DFT results

r2SCAN gives a Ga atom (bonded to 6 O; 3.94 Å from the defect) at interstitial H (charge +1; as a hydroxyl; nearest metals Ga at 2.6 Å, Ga at 2.6 Å, Ga at 2.7 Å, Ga at 3.1 Å and In at 3.3 Å) in amorphous In-Ga oxide (In:Ga = 1:2) (remark: not checked against measurements; a learned potential made the glass; includes a lasting rearrangement of the glass; without the cell's charged background, about 0.2 eV higher per unit of positive charge; with the core hole its sign may differ) a Ga 1s BE shift (initial state only) vs. mean Ga BE of the defect-free film of 0.18 eV and an initial-state chemical shift of the Ga 1s XPS binding energy from the same atom's defect-free value of 0.11 eV.
transition-state theory on rev-vdW-DF2 with r²SCAN+rVV10's prefactor predicts that Pt adatom on graphene, biaxial tensile strain ε = 3%, single-adatom limit (remark: the same calculation in r2SCAN+rVV10 missed its lab check on barriers; only a scale, as the barrier is under 3 kT) has a site-to-site jump frequency per path along the easiest direction at 400 °C of 1.3e+11 s⁻¹.
harmonic transition-state theory on RPBE//rev-vdW-DF2 gives the elementary step Al(C2H5)3Cl* + RuCl(CO)3* → Al(C2H5)2Cl* + Ru(C2H5)Cl(CO)3* on Al/Ru-terminated RuAl(110) (remark: a ligand is bound by another atom than usual; a lower path, on which other bonds change too, may exist; the barrier may be far too high, as the path may not begin at the reactant's lowest pose; only an estimate, as no saddle converged) a log₁₀(k_−1/s⁻¹), reverse step, per site with θ = 1 for each reacting adsorbate, T = 300 °C of -15.2.
LAK on r²SCAN geometries gives anatase TiO2 (I41/amd) with H on 1.56% of the O sites (9.1×10²⁰ cm⁻³) (periodic array of neutral dopants, at the undoped r2SCAN lattice, no spin-orbit coupling) (remark: not checked against measurements) a cell volume times rms matrix element of the dopant potential between conduction states separated by 0.66 Å⁻¹ and lying 0.12 eV from the band edge of 9 eV Å³.